At the r2SCAN level, rock salt Al0.75Sc0.25N with B on 8.33% of the cation sites (stress-free, one quasi-random Al32Sc12B4N48 cell) (remark: the same calculation in r2SCAN+rVV10 missed its lab check) shows a ΔE relative to wurtzite of 215.9 meV per formula unit. At the rev-vdW-DF2 level, the surface reaction NH<sub>3</sub>(ads) + F(ads) → NH<sub>2</sub>(ads) + HF(ads) on Mo(321) bearing 7.2 preadsorbed F per nm² (surface cell area 1.11 nm²) shows a N-H separation at the saddle point for the dissociating bond of 1.44 angstrom, a forming H-F bond distance at the TS of 1.07 angstrom, a magnitude of the TS imaginary frequency with the slab atoms held fixed of 286 cm⁻¹, a net QTAIM charge on the adsorbate in the transition state of -0.61 e and a zero-point energy contribution to the forward activation barrier of -0.12 eV. At the ωB97X-D3(BJ) level, gaseous GaMe(OH2) (name: aqua(methyl)gallium) shows a q<sub>Hirshfeld</sub>(Ga) of 0.13 e, a methyl ligand Hirshfeld charge q(Me) of -0.27 e and a Hirshfeld charge on the aqua ligand of 0.15 e. According to r²SCAN ΔSCF on r²SCAN+rVV10 geometries, an N atom (bonded to 2 H and C, and to Cu of the surface; one of 2 alike) of intact adsorbed ethylenediamine on bare Cu(111) (coverage 1.14 per nm²) (remark: not checked against measurements) has a core-level N 1s binding-energy shift (relative to N bonded to 2 H and C in gaseous ethylenediamine, 1.47 Å from its heavy neighbour, after adding the adsorbate-free surface's work function) of -0.17 eV, an initial-state part of the N 1s shift (relative to N bonded to 2 H and C in gaseous ethylenediamine, 1.47 Å from its heavy neighbour, after adding the adsorbate-free surface's work function) of 2.84 eV and a final-state (screening) part of the N 1s shift (relative to N bonded to 2 H and C in gaseous ethylenediamine, 1.47 Å from its heavy neighbour, after adding the adsorbate-free surface's work function) of -3.01 eV. According to rev-vdW-DF2, the reaction Ru(Me-amd)* + H* → Ru* + HMe-amd* on Al-terminated RuAl(100) (HMe-amd: N,N'-dimethylacetamidine, Me-amd: N,N'-dimethylacetamidinate) (remark: this method missed its lab check; the saddle is only one stage's, and another may be higher; a lower path, on which other bonds change too, may exist; DFT didn't follow the whole path) has an E<sub>act</sub> vs. separately adsorbed reactants of 1.28 eV. At the rev-vdW-DF2 level, Janus MoSSe (S-Mo-Se from bottom to top) on monolayer WSe<sub>2</sub> with AbA CaC stacking (site order bottom to top, uppercase = anion, coherently strained layers) (remark: not checked against measurements; sensitive to the choice of valence shells) shows a relative energy with respect to AbA BcB stacking of 8.89 meV per unit cell and an interlayer gap Δz between the interfacial atomic planes of 3.098 angstrom. At the scalar-relativistic LDA level, the isolated neutral Se–Ba diatomic system (different orbitals for different spins, lowest state found) (remark: unlike r2SCAN's) shows a difference between the numbers of majority- and minority-spin electrons at 1.4 Å of 0.00. At the HSE06 (partly with r²SCAN force constants) + T-matrix and Boltzmann transport level, the point defect O<sub>P</sub> in GaP (gallium phosphide) (1E20 defects/cc, defect charge -1, free-carrier scattering off) (remark: the same calculation in r2SCAN missed its lab check on dopants that give free carriers; the defect's scattering is probably a little low; from a small supercell, whose images affect the defect strongly) shows a κ<sub>lat</sub> at room temperature with the defect modeled as a pure force-constant perturbation of 35.4 W m-1 K-1. At the B2GP-PLYP-D3(BJ)//ωB97X-D3(BJ) level, the unimolecular decomposition of ZrClBr<sub>3</sub>(g) to ZrBr<sub>3</sub>(g) and Cl(g) (remark: not checked against measurements) shows a bond strength (BDE, 0 K) of 4.94 eV. According to G0W0 from r²SCAN + r²SCAN+rVV10 relaxation energies, the point defect Mg<sub>i</sub> in cristobalite-like germanium diselenide (I-42d, #122) (remark: a lower state may be missing; not converged with the cell's size; not checked against measurements) has a (2+/0) transition level above the valence band of 1.57 eV. According to r²SCAN ΔSCF on r²SCAN+rVV10 geometries, a Cl atom (bonded to Al) of intact adsorbed AlCl3 on bare, unpassivated (100) MgO (coverage = 0.71/nm2) (remark: its lab check passed, but had no case like this) has a Cl 2p3/2 binding energy (referenced to the vacuum level of the adsorbate-free surface, calibrated to one measured line) of 203.78 eV. According to r2SCAN, a Zn atom (neighbours O at 1.93, 1.95, 1.96 and 2.00 Å; nearest metal Ga at 2.96 Å; 2.84 Å from the defect) at an O vacancy (charge +1; the missing O was bonded to 1 Ga and 2 Zn; nearest metals Ga at 1.8 Å, Zn at 1.9 Å, Zn at 2.6 Å, Zn at 2.8 Å and Zn at 2.9 Å) in amorphous Ga-Zn oxide (Ga:Zn = 1:5) (remark: a learned potential made the glass; this form is never the stable one in HSE06) has a s-like net spin within the atom's PAW radius of -0.002 electrons, a p component of the local spin magnetization in the PAW sphere of -0.002 electrons and a net spin of d character in the atom's projector augmented-wave sphere of 0.002 electrons. According to HSE06, the point defect Re<sub>La</sub> in A-lanthanum oxide has a shortest Re–O bond length, q = 0 of 1.92 angstrom, a Re dopant offset from the lattice site at q = 0 of 1.04 angstrom, a shortest Re–O bond length, q = -1 of 1.99 angstrom, a Re dopant offset from the lattice site at q = -1 of 1.07 angstrom, a shortest Re–O bond length, q = -2 of 2.00 angstrom and a Re dopant offset from the lattice site at q = -2 of 1.18 angstrom. At the optB88-vdW//rev-vdW-DF2 level, SiSiSi_ads on rhodium (111) (remark: the same calculation in rev-vdW-DF2 missed its lab check; an adsorbate's atoms are at most weakly bonded to each other) shows an energy of formation from SiH<sub>4</sub>(g) and H<sub>2</sub>(g) of -3.87 eV. At the HSE06 on r²SCAN+rVV10 geometries level, a freestanding anatase (I41/amd) TiO<sub>2</sub> (112) slab with 6 cation layers (zero adsorbate coverage) (remark: not checked against measurements; these methods wrongly put other TiO2 phases below rutile) shows an E − E<sub>bulk</sub>(rutile, P42/mnm) of 172.8 meV per cation and a relative energy of the corresponding bulk phase (bulk rutile, P42/mnm, taken as zero) of -91.7 meV per cation. According to rev-vdW-DF2//r²SCAN+rVV10, tetrakis(dimethylamido)hafnium adsorbed on a full inhibitor layer of acetic acid (bound by AcOH + OH* → C2H3O2* + H2O; 5.6 per nm²) on native copper oxide modeled as Cu<sub>2</sub>O(100) with 5.6 bridging OH nm⁻² (1.43 nm² supercell) (remark: not checked against measurements) has an adsorption energy for molecular (undissociated) adsorption, negative if favourable of -0.24 eV. According to optB88-vdW//rev-vdW-DF2, N(CH3)2 adsorbed on Al/Ir-terminated IrAl(110) (remark: the same calculation in rev-vdW-DF2 missed its lab check) has a formation energy referenced to gas-phase CH<sub>4</sub>, NH<sub>3</sub> and H<sub>2</sub> of 1.31 eV. According to r²SCAN+rVV10, W_6 cluster on the clean Ta-terminated θ-TaN(0001) surface (prior to any reaction with the substrate) (remark: this method missed its lab check; a larger cell may hold a lower, longer shape; the slab's magnetism may be an artefact) has an energy of the heaped or upright form less the flat-lying form of 0.92 eV. At the ωB97M-V//ωB97X-D3(BJ) level, the gas-phase dissociation tBuCl⁺ → tBu + Cl⁺ (parent molecule: tert-butyl chloride) (remark: not checked against measurements; the ion is at best metastable) shows a D(0 K) of 6.28 eV. At the scalar-relativistic MP2 level, the isolated neutral Ir–Hg diatomic system (CM-frame energies, classical scattering off the repulsive wall of the lowest electronic state found) (remark: not checked against measurements; less sure, as one determinant describes the pair poorly) shows a MTCS at 100 eV of 5.87 Å² and a MTCS at 300 eV of 3.90 Å². At the transition-state theory on r²SCAN+rVV10 level, the reaction SiMe2Cl2 → SiC2H6* + Cl* + Cl* (SiMe2Cl2 = dichlorodimethylsilane) on clean W(110) surface (1.13 nm² surface unit cell, gas-phase pressure of 10 Pa) (remark: this method missed its lab check on sticking probabilities; with estimated vibrations) shows a log10 of the site-normalised net rate (s⁻¹) at 150 °C, parallel reactions not considered of 4.1, a log10 of the site-normalised net rate (s⁻¹) at 250 °C, parallel reactions not considered of 3.5, a log10 of the site-normalised net rate (s⁻¹) at 350 °C, parallel reactions not considered of 3.0 and a log10 of the site-normalised net rate (s⁻¹) at 450 °C, parallel reactions not considered of 2.6. At the r²SCAN on r²SCAN+rVV10 geometries level, a Ga atom (in C2H6Ga; bonded to 2 C, and to 2 O of the surface) of reacted GaMe3 (split into C2H6Ga (on O) and CH3 (on Ga)) on pristine surface of amorphous InGaZnO<sub>4</sub> (coverage = 0.86/nm2) (remark: one small patch, and a learned potential made the glass; other products may be lower) shows a ground-state partial charge on Ga from Bader analysis of 1.48 e, a Bader charge of Ga with the core hole (hole charge included) of 1.80 e and a screening electrons gained by the adsorbate with the core hole (Bader count, which overstates charge transfer) of 0.27. According to harmonic transition-state theory on optB88-vdW//rev-vdW-DF2, the reaction cyclo[CH(SiH)CHCHCHCH]* → cyclo[CH(Si)CHCHCHCH]* + H* on Ru/Si-terminated CsCl-type RuSi(110) (remark: the same calculation in rev-vdW-DF2 missed its lab check on barriers) has a log10 k<sub>fwd</sub> (s⁻¹) at 200 °C of 6.1, a log10 k<sub>fwd</sub> (s⁻¹) at 300 °C of 7.4, a log10 k<sub>fwd</sub> (s⁻¹) at 400 °C of 8.3 and a lg(k<sub>rev</sub>/s⁻¹) at 300 °C, site-normalised, unit coverages of 10.3. According to ωB97X-D3(BJ), the gas-phase TS for HfI<sub>4</sub> + SiH<sub>3</sub>NHSiH<sub>3</sub> → Hf(N(SiH<sub>3</sub>)<sub>2</sub>)I3 + HI (singlet path; second reactant: a molecular model of an imide bridge; surface modeled: silicon nitride) (remark: another of the model's groups binds in the highest saddle, which may lie too low) has a Hf-I distance (breaking bond) of 3.08 angstrom, an order of the breaking hafnium-iodine bond from Mayer analysis of 0.45, a H-N distance (breaking bond) of 1.74 angstrom, an order of the breaking hydrogen-nitrogen bond from Mayer analysis of 0.09, a forming Hf–N bond length of 2.11 angstrom and a Mayer bond order (MBO) of the Hf–N bond being formed of 0.78.